Computed values

With HSE06 on r2SCAN geometries, we obtain for an O atom (bonded to 2 In, 1 Ga and 1 Zn; 2.94 Å from the defect) at an O vacancy holding one H (charge +1; as H on metal; the missing O was bonded to 1 In and 2 Ga; nearest metals Ga at 1.9 Å, Ga at 2.1 Å, In at 2.3 Å, Zn at 2.8 Å and Zn at 3.1 Å) in amorphous InGaZnO₄ (remark: such values missed their lab check; a learned potential made the glass; includes a lasting rearrangement of the glass) a C_Q(¹⁷O) of -1.88 MHz.